Computed values

Formula, Space group, Case, Method, Remark, Result
the aqueous cleavage of the Si-H bond of SiH(SiH3)F-H (a cluster model of silicon) by HF2⁻, -, "3 further explicit waters, etchant at 1 mol/L, associative path", ωB97M-V/SMD//B3LYP-D4, this method missed its lab check, Gibbs free energy of activation ΔG‡ at 25 °C for the greatest climb from the reactants or any previously reached minimum 52.1 kJ/mol; log10(k_Eyring/s⁻¹) per bond at 25 °C with 1 mol/L etchant 3.7; decimal logarithm of the second-order Eyring rate coefficient per bond in dm³ mol⁻¹ s⁻¹ at 25 °C and infinite dilution 3.7
polar orthorhombic (Pca21) HfO2 with Y on 6.25% of the cation sites and compensating vacancies on 1.56% of the O sites, -, "(111) film at -3% biaxial strain, one quasi-random Hf30Y2O63 cell", r²SCAN+rVV10, -, mean bond length at Y sites 2.230 Å
OH-terminated amorphous SiO2 (4.1 OH nm⁻²), -, "reaction O-H* + O-Al(OiPr)2* → (O)2Al(OiPr)* + iPrOH (later ligand exchange; following O-H* + Al(OiPr)3 → O-Al(OiPr)2* + iPrOH; the grafted Al is bonded to one O and one OH of the surface), cell area 1.45 nm²", rev-vdW-DF2//r²SCAN+rVV10, not checked against measurements; one patch of a glass that a learned potential made, "ΔE_rxn (to separated products) 1.66 eV; ΔE (reaction, separated products, best site found) 1.38 eV; ΔEr to the adsorbed state, before desorption -0.17 eV; volatile by-product desorption energy 1.83 eV"
Ru (ruthenium metal), P63/mmc, "ordered S-for-Ru substitution (1 per 16 Ru sites), neutral Ru15S cell of symmetry Pm, in tension along [0001], other stresses relaxed", DFT-r2SCAN, "the cell distorts with no load, and only one orientation of that was followed", length of the most stretched Ru–S bond at 0% tensile strain 2.728 Å; length of the most stretched Ru–S bond at 1% tensile strain 2.778 Å; length of the most stretched Ru–S bond at 2.5% tensile strain 2.843 Å; length of the most stretched Ru–S bond at 5% tensile strain 2.948 Å; length of the most stretched Ru–S bond at 7.5% tensile strain 3.047 Å; length of the most stretched Ru–S bond at 8.8% tensile strain 3.099 Å
gaseous HfCl3(OSiMe3), -, name: trichloro(trimethylsiloxo)hafnium, G0W0@ωB97X-D3(BJ)//ωB97X-D3(BJ), not checked against measurements, "electron binding energy of occupied level 7, numbered downward from the highest with degenerate levels taken together 13.6 eV; electron binding energy of occupied level 8, numbered downward from the highest with degenerate levels taken together 13.8 eV; electron binding energy of occupied level 9, numbered downward from the highest with degenerate levels taken together 14.0 eV; electron binding energy of occupied level 10, numbered downward from the highest with degenerate levels taken together 14.4 eV; electron binding energy of occupied level 11, numbered downward from the highest with degenerate levels taken together 14.8 eV; electron binding energy of occupied level 12, numbered downward from the highest with degenerate levels taken together 15.1 eV"
amorphous In-Ga-Zn oxide (In:Ga:Zn = 2:3:1), -, "O atom (bonded to 1 In and 2 Ga; 3.88 Å from the defect) at interstitial H (charge +1; as a hydroxyl; nearest metals Ga at 2.5 Å, In at 2.7 Å, In at 2.9 Å, Zn at 3.1 Å and Ga at 3.1 Å)", LAK on r²SCAN geometries, such values missed their lab check; a learned potential made the glass, C_Q(¹⁷O) 3.88 MHz
La2O3 (amorphous), -, "reaction La-O + H2O → La-OH + H-O of one molecule with one La-O bond, one scissile bond of 2.45 Å picked for a low-energy TS, attacked La centre bearing 6 O, departing O bearing 4 La at 91°, 102° and 152° to the scissile bond", PBE0-D3(BJ) on r²SCAN+rVV10 geometries, not checked against measurements; a learned potential made the glass; other bonds change too; the search is unsure in glasses with a metal, pre-reactive complex energy relative to the separated reactants (free molecule and empty glass) -1.45 eV
CH2CHCHCH2 adsorbed on the Al-terminated Ni2Al3(10-11) surface, -, -, RPBE//rev-vdW-DF2, the same calculation in rev-vdW-DF2 missed its lab check, adsorption energy ΔE_ads (exothermic negative) -1.70 eV; energy of formation from CH4(g) and H2(g) 3.37 eV
aqueous [Zr(C6H8N3O2)(OH)3] complex, -, "distorted octahedral, singlet, ligand bound by 1 amine N, 1 carboxyl O and 1 ring N, protonated at ring N; ligand, in any protonation state: L-histidinate", ωB97M-V/SMD//B3LYP-D4 with no outer waters, -, Wiberg bond index between Zr and the carboxyl O of the ligand 0.43; Zr–N(amine) Wiberg bond index 0.33; Zr–N(ring) Wiberg bond index 0.32; smallest Zr–O(hydroxide) Wiberg bond index (WBI) 0.84; maximum Zr–OH Wiberg bond index 0.87
pristine (111) facet of Ni, -, "ordered monolayer of the carboxylic acid C7H5F9O2 (R-COOH → RCOO* + ½ H2, R = 1H,1H,2H,2H-perfluorohexyl), surface density 2.4 molecules per nm², 1 in each cell", optB88-vdW on rev-vdW-DF2 geometries, not checked against measurements; noisy by about 0.05 eV, surface work function prior to functionalisation 5.38 eV
reaction of adsorbed MoOF4 with adsorbed Al to give adsorbed MoOF3 and adsorbed AlF on Mo(110) pre-covered with 14.3 Al atoms per nm², -, supercell area of 1.12 nm², rev-vdW-DF2, this method missed its lab check on clean surfaces' barriers; the saddle has no imaginary mode on a rigid slab, "change in apparent activation energy relative to the clean surface, both measured from the gas phase 1.21 eV"
monoclinic ZrO2, P21/c, "C on O's site next to N on O's site, charge +1, at a 3-fold site of O, C1 symmetry, atom: the defect's N, with 1 C and 3 Zr as neighbours", DFT-r2SCAN, -, largest wavenumber from the one-atom partial Hessian (rest of the lattice frozen) 1023 cm⁻¹; second-highest vibrational wavenumber from the single-atom partial Hessian (all other atoms frozen) 537 cm⁻¹; single-atom vibrational frequency in the softest direction with all other atoms frozen 380 cm⁻¹
bare C54-TiSi2(001), -, "intact adsorbed octafluorocyclobutane, coverage 0.64 per nm²", r²SCAN on r²SCAN+rVV10 geometries, "the thin slab distorts; the surface is metastable, as it has a lower form; at best metastable, as a reacted form is lower", Φ (with adsorbate) 3.57 eV
"Al(CH3)I2 adsorbate on D0₂₃-type ZrAl3(110), Al termination", -, -, r²SCAN+rVV10//rev-vdW-DF2, "the same calculation in rev-vdW-DF2 missed its lab check on binding energies; some starts fell apart, so it may be short-lived", adsorption free energy in the harmonic approximation at 200 °C and 10 Pa -0.67 eV; adsorption free energy in the harmonic approximation at 300 °C and 10 Pa -0.39 eV; adsorption free energy in the harmonic approximation at 400 °C and 10 Pa -0.11 eV
"one H atom on free-standing monolayer h-BN, 21.8° tilt grain boundary (pentagons and heptagons, B–B bonds)", -, "relaxed defect has inequivalent sides, one taken as the top", HSE06-D3(BJ) on r²SCAN+rVV10 geometries, barely checked against measurements, "adsorption energy at the most favorable site (isolated-atom reference, positive if exothermic) 1.41 eV; ΔE relative to ½ H2, deepest site 0.85 eV; change in adsorption energy from the pristine sheet to the deepest site, negative if more strongly bound -1.38 eV"
(111) CaTiO3/CaHfO3 perovskite SL, -, "unstressed stack of alternating 2- and 2-cation-plane slabs, Pc", r²SCAN+rVV10, not checked against measurements, effective coordination number of Ti 6; largest Ti displacement magnitude u_max from ideal positions 0.03 Å; average distance from Hf to its bonded neighbors 2.064 Å; shortest Hf–X bond (X = any bonded atom) 2.044 Å; effective coordination number of Hf 6; largest Hf displacement magnitude u_max from ideal positions 0.03 Å